DFT results

According to MS2, K₃Na₃Cd₃Sn₂PbS₁₂ (space group C2, #5) (remark: doubtful: it includes the strain energy of another functional's geometry) has a formation energy per atom of -0.85 eV/atom. At the TM level, the hafnium tantalum tin selenide HfTaSnSe₆ (space group Cm, #8) (remark: doubtful: it includes the strain energy of another functional's geometry) shows a formation energy per atom of -0.85 eV/atom. According to r²SCAN, Ti₆Mo₃WRh₂ intermetallic (space group I4mm, #107) has a formation energy per atom of -0.35 eV/atom. At the r²SCAN+rVV10 level, Ag₂GeTe₃ (space group Cc, #9) (remark: doubtful: it includes the strain energy of another functional's geometry) shows a formation energy per atom of -0.05 eV/atom. At the r²SCAN+D3(BJ)-ATM level, Zn3V2O8 (space group Cmce) shows a formation energy per atom of -2.16 eV/atom. According to PET-OMAD-S (machine-learned potential), NbTe4 (space group P4/mcc) has a formation energy per atom of -0.34 eV/atom. At the PET-MAD-S 1.6 (machine-learned potential) level, La2GaAl4Si (space group Amm2) shows a formation energy per atom of -0.53 eV/atom. At the MACE-MPA-0 (machine-learned potential) level, MoCo₈ intermetallic (space group I4/mmm, #139) shows a formation energy per atom of 0.06 eV/atom. According to LDA, LiH₄AsCO₃ (space group P2₁/c, #14) (remark: doubtful: it includes the strain energy of another functional's geometry) has a formation energy per atom of -1.11 eV/atom. According to LDA, wadsleyite (Mg₂SiO₄) (space group Imma, #74) (remark: doubtful: it includes the strain energy of another functional's geometry) has a formation energy per atom of -3.20 eV/atom. In the lab, it shows a formation enthalpy of -2139 kJ/mol (wadsleyite, 298 K). According to r²SCAN+SOC, Mo₃GeSi₅ (space group Imm2, #44) has a formation energy per atom of -0.40 eV/atom. According to r²SCAN, MoNi₅ intermetallic (space group F4̄3m, #216) has a formation energy per atom of 0.06 eV/atom.